First-principles data

aqueous [Ce(HO2)2(OH)(H2O)4], roughly square antiprismatic, doublet, ligand bound by 2 O and 1 OH, protonated at O and coordinated O; ligand, in any protonation state: peroxide | B3LYP-D4/C-PCM with no outer waters | shortest bond length from Ce to the ligand's O: 2.357 Å | longest bond length from Ce to the ligand's O: 2.440 Å | bond length from Ce to the ligand's OH: 2.644 Å | bond length from Ce to hydroxide: 2.293 Å | shortest bond length from Ce to water: 2.646 Å | longest bond length from Ce to water: 2.717 Å